Calculations on Al4In (R-3m) with r2SCAN yield a net moment of 0.00 μB per atom.

Calculations on HfCu3LiS4 (P-43m) with r2SCAN yield a net moment of 0.00 μB per atom.

With r²SCAN+rVV10, we obtain for Bi2Tl (P6/mmm) a net moment of 0.00 μB per atom.

With r²SCAN+U, we obtain for Ge2VO6 (C2/c) a net moment of 0.11 μB per atom.

Calculations on Rh2HoP2 (P4/nmm) with r2SCAN (remark: 4f moments left out) yield a net moment of 0.00 μB per atom.

With optB88-vdW, we obtain for Nb7CuS16 (P2/c) a net moment of 0.00 μB per atom.

Calculations on Mo2Bi6O15 (C2) with r²SCAN+D4 yield a net moment of 0.00 μB per atom.

Calculations on SnPa2O6 (P-1) with r²SCAN+rVV10 yield a net moment of 0.00 μB per atom.

With r²SCAN+rVV10, we obtain for Al7RuWSi15O48 (P1) a net moment of 0.07 μB per atom.

Calculations on ZrHf2Si2Se (Pmmn) with LDA yield a net moment of 0.00 μB per atom.

Calculations on TiCoCu2 (Pmmn) with r2SCAN yield a net moment of 0.00 μB per atom.

With PBEsol, we obtain for ScMg2BiO6 (R3) a net moment of 0.00 μB per atom.

Calculations on Zr2Y2NaKO8 (P-421m) with r2SCAN yield a net moment of 0.00 μB per atom.

Calculations on In2PdAgTe4 (I-42m) with r²SCAN+rVV10 yield a net moment of 0.00 μB per atom.

With HSE06, we obtain for TiAlAc2O5N (I4mm) a net moment of 0.00 μB per atom.

With r2SCAN, we obtain for full-Heusler GaTiRu2 a net moment of 0.00 μB per atom.